According to r²SCAN, Sc4In3N7 (space group I4/mmm) has a hole eff. mass (directional harmonic avg.) of 0.504 m_0 and a median photon energy hν for optical transitions of 5.516 eV.
At the GGA-PBEsol level, Hg2CrAl3O8 (space group R-3m) (remark: doubtful) shows a hole eff. mass (directional harmonic avg.) of 5.858 m_0.
According to rVV10, C20H28I2O4 (space group P21/c) (remark: doubtful) has a hole eff. mass (directional harmonic avg.) of 4.519 m_0.
At the GGA-PBEsol level, TiSnPt2S8 (space group C2/m) (+1.6% strain along [001], no Poisson relaxation) (remark: doubtful) shows a hole eff. mass (directional harmonic avg.) of 0.611 m_0.
According to DFT-LDA, C10H10F6IN2P (space group C2/m) (remark: doubtful) has a hole eff. mass (directional harmonic avg.) of 1.741 m_0.
According to r²SCAN, Ba2WO5 (space group Pnma) ([001], [100] shear strain component = +0.75%) has a hole eff. mass (directional harmonic avg.) of 5.355 m_0, a total energy per atom referenced to zero strain of 0.140 meV per atom and a tangential stress of 0.376 GPa.
At the DFT-LDA level, Cs2AlGaS4 (space group C2) (remark: doubtful) shows a hole eff. mass (directional harmonic avg.) of 2.081 m_0.
According to r2SCAN+D3(BJ), C2HgN2 (space group I-42d) has a hole eff. mass (directional harmonic avg.) of 2.306 m_0.
According to r²SCAN, In2O3 (space group C2/m) (external pressure of 10 GPa) has a hole eff. mass (directional harmonic avg.) of 1.199 m_0.
At the MGGAC level, ordered Ca2AsBr0.5I0.5 (space group R-3m) shows a hole eff. mass (directional harmonic avg.) of 0.756 m_0.
According to GGA-PBEsol, Mg3CrN4 (space group C2/m) (remark: doubtful) has a hole eff. mass (directional harmonic avg.) of 1.179 m_0.
According to r²SCAN, BaCaRuGaO6 (space group F-43m) (remark: not the ground state; doubtful) has a hole eff. mass (directional harmonic avg.) of 1.920 m_0.
At the rVV10 level, C6H6N2O2 (space group Pna21) shows a hole eff. mass (directional harmonic avg.) of 4.692 m_0.
According to r2SCAN+D3(BJ), CH2ClI (space group Pna21) has a hole eff. mass (directional harmonic avg.) of 2.706 m_0.
As measured, CdS (phase not stated) has a hole mass of 0.8 m_e (weighted average). At the GGA-PBEsol level, CdS (space group P63mc) shows a hole eff. mass (directional harmonic avg.) of 0.288 m_0.
At the GGA-PBEsol level, ThSF2 (space group Pmmn) shows a hole eff. mass (directional harmonic avg.) of 0.573 m_0, a VRH shear modulus G of 48.82 GPa, a Hill Young's modulus EH of 129.8 GPa, a Hill-averaged Poisson ratio of 0.329 and a longitudinal sound speed in the polycrystalline material of 4.916 km s⁻¹.